DFT results

clean Ru(0001) vs. amorphous InGaZnO₄ with 6.9 OH/nm², initial uptake of tricarbonyl(2,3-dimethylbutadiene)ruthenium with no inhibitor, p_precursor = 10 Pa
functional: transition-state theory on optB88-vdW//r2SCAN+rVV10 (no better than guessing on published processes)
remark: r2SCAN+rVV10 missed its lab check on sticking probabilities; first steps on ideal surfaces, not a film's selectivity; one patch of a glass that a learned potential made; the limits are for a further step that takes 1 s or no time; the slab has a lower form; this approach missed its lab check on selectivity; uptake on Ru(0001) may be too high
lower bound on the base-10 logarithm of the uptake rate on Ru(0001) relative to InGaZnO₄ at 150 °C: 6.7
lower bound on the base-10 logarithm of the uptake rate on Ru(0001) relative to InGaZnO₄ at 250 °C: 6.6
lower bound on the base-10 logarithm of the uptake rate on Ru(0001) relative to InGaZnO₄ at 350 °C: 6.6
upper limit of log10(R_Ru(0001)/R_InGaZnO₄) for uptake at 150 °C: 11.2
upper limit of log10(R_Ru(0001)/R_InGaZnO₄) for uptake at 250 °C: 10.1
upper limit of log10(R_Ru(0001)/R_InGaZnO₄) for uptake at 350 °C: 9.3